- SrAuGa$_2$Ge (Imm2, #44): DFT (r2SCAN) Drude plasma frequency 4.89 eV, rms band velocity at the Fermi level 7.89 ×10⁵ m/s, product of electrical resistivity ρ and carrier mean free path λ 17.0 ×10⁻¹⁶ Ω m², minimum plasma energy ħω_p 4.18 eV, maximum Drude plasma frequency 5.92 eV, product of bulk resistivity and mean free path (ρ$_{0λ}$) along the optimal axis 11.6 ×10⁻¹⁶ Ω m²
- IrGe2 (C2/m): DFT (r2SCAN) Drude plasma frequency 3.94 eV, rms band velocity at the Fermi level 5.44 ×10⁵ m/s, product of electrical resistivity ρ and carrier mean free path λ 19.1 ×10⁻¹⁶ Ω m², minimum plasma energy ħω_p 2.84 eV, maximum Drude plasma frequency 5.22 eV, product of bulk resistivity and mean free path (ρ$_{0λ}$) along the optimal axis 12.2 ×10⁻¹⁶ Ω m²
- FePt$_5$As (P4/mmm, #123): DFT (r2SCAN) Drude plasma frequency 2.41 eV, rms band velocity at the Fermi level 4.01 ×10⁵ m/s, product of electrical resistivity ρ and carrier mean free path λ 37.8 ×10⁻¹⁶ Ω m², minimum plasma energy ħω_p 2.22 eV, maximum Drude plasma frequency 2.76 eV, product of bulk resistivity and mean free path (ρ$_{0λ}$) along the optimal axis 32.3 ×10⁻¹⁶ Ω m²
- SrCa$_2$Cu$_6$ (P6/mmm, #191): DFT (r2SCAN) Drude plasma frequency 5.45 eV, rms band velocity at the Fermi level 7.73 ×10⁵ m/s, product of electrical resistivity ρ and carrier mean free path λ 13.4 ×10⁻¹⁶ Ω m², minimum plasma energy ħω_p 4.48 eV, maximum Drude plasma frequency 5.87 eV, product of bulk resistivity and mean free path (ρ$_{0λ}$) along the optimal axis 11.7 ×10⁻¹⁶ Ω m²
- ordered ScIn$_{0.5}$Al$_{0.5}$ (I4/mmm, #139): DFT (r2SCAN) Drude plasma frequency 3.71 eV, rms band velocity at the Fermi level 4.49 ×10⁵ m/s, product of electrical resistivity ρ and carrier mean free path λ 18.1 ×10⁻¹⁶ Ω m², minimum plasma energy ħω_p 3.67 eV, maximum Drude plasma frequency 3.77 eV, product of bulk resistivity and mean free path (ρ$_{0λ}$) along the optimal axis 17.7 ×10⁻¹⁶ Ω m²
- Ca$_6$ZnSi$_2$ (Immm, #71): DFT (r2SCAN) Drude plasma frequency 1.92 eV, rms band velocity at the Fermi level 2.92 ×10⁵ m/s, product of electrical resistivity ρ and carrier mean free path λ 45.0 ×10⁻¹⁶ Ω m², minimum plasma energy ħω_p 0.96 eV, maximum Drude plasma frequency 2.46 eV, product of bulk resistivity and mean free path (ρ$_{0λ}$) along the optimal axis 30.3 ×10⁻¹⁶ Ω m²
- Yb2FeAl3 (R-3m): DFT (r2SCAN) Drude plasma frequency 3.10 eV, rms band velocity at the Fermi level 3.10 ×10⁵ m/s, product of electrical resistivity ρ and carrier mean free path λ 17.8 ×10⁻¹⁶ Ω m², minimum plasma energy ħω_p 3.10 eV, maximum Drude plasma frequency 3.12 eV, product of bulk resistivity and mean free path (ρ$_{0λ}$) along the optimal axis 17.5 ×10⁻¹⁶ Ω m²
- SrLa$_2$YIr (P4/mmm, #123): DFT (r2SCAN) Drude plasma frequency 2.90 eV, rms band velocity at the Fermi level 3.59 ×10⁵ m/s, product of electrical resistivity ρ and carrier mean free path λ 22.1 ×10⁻¹⁶ Ω m², minimum plasma energy ħω_p 2.70 eV, maximum Drude plasma frequency 3.00 eV, product of bulk resistivity and mean free path (ρ$_{0λ}$) along the optimal axis 21.4 ×10⁻¹⁶ Ω m²